| compound | space group | system | theory | remark | binding energy E$_{b}$ of the defect pair (negative for attraction) [eV] |
|---|---|---|---|---|---|
| triclinic Ge$_{14}$Sb$_{2}$Se$_{19}$ | P1 | near configuration | HSE06 | doubtful: it includes the strain energy of another functional's geometry | -0.954 |
| triclinic Cd$_{3}$Hg$_{2}$ZnSbSe$_{5}$ | P1 | near configuration | r2SCAN+D3(BJ) | doubtful: it includes the strain energy of another functional's geometry | -0.769 |
| triclinic K$_{9}$Ba$_{9}$Sb$_{8}$Te | P1 | mid pair | PBEsol | - | 0.141 |
| triclinic Ni$_{5}$SbGe$_{2}$S$_{8}$ | P1 | near configuration | HSEsol | doubtful: it includes the strain energy of another functional's geometry | -1.718 |
| Zr$_{6}$PS$_{9}$Te$_{2}$ | - | isolated sheet, distant pair | PBEsol | doubtful: the reference from which the result counts may be unsound | -0.312 |
| rhombohedral Ca$_{3}$Ta$_{3}$WN$_{7}$Cl | R3m | distant pair | HISS | doubtful: it includes the strain energy of another functional's geometry | -0.307 |
| orthorhombic CdIn$_{5}$Al$_{6}$N$_{12}$ | Pmm2 | distant pair | r2SCAN | - | -0.041 |
| rhombohedral PtAu$_{5}$Zn$_{2}$ | R3m | mid pair | r2SCAN+SOC | doubtful: it includes the strain energy of another functional's geometry | 0.204 |
| rhombohedral Nb$_{8}$FeS$_{9}$ | R3m | near configuration | r2SCAN | doubtful: the cells may be in different spin or electronic states, so their differences needn't come from the stated change | -0.765 |
| Ir14PtAl3 | Pm | far pair | HISS | doubtful: it includes the strain energy of another functional's geometry | 0.136 |
| triclinic Ga$_{8}$As$_{5}$SeSb$_{2}$ | P1 | near configuration | PET-OMat-S (machine-learned potential) | - | 0.312 |
| monoclinic ordered In$_{3}$Se$_{3.5}$S$_{0.5}$ | C2/m | near configuration | r2SCAN+rVV10 | doubtful: it includes the strain energy of another functional's geometry | -0.006 |
| Mg10NiRh7Bi2 | I4/mmm | close pair | LDA | doubtful: it includes the strain energy of another functional's geometry | 0.046 |
| orthorhombic Be$_{2}$Cd$_{5}$GaSe$_{8}$ | I222 | distant pair | PBEsol | doubtful: the cell, or its vacuum, may be too small for this result | -0.181 |
| Pd8PtTe6 | Pm | middle pair | HSE06 | doubtful: it includes the strain energy of another functional's geometry | -0.005 |
| tetragonal Fe$_{25}$Ir$_{2}$ | I4/mmm | mid pair | HSE06 | doubtful: it includes the strain energy of another functional's geometry | 39.70 |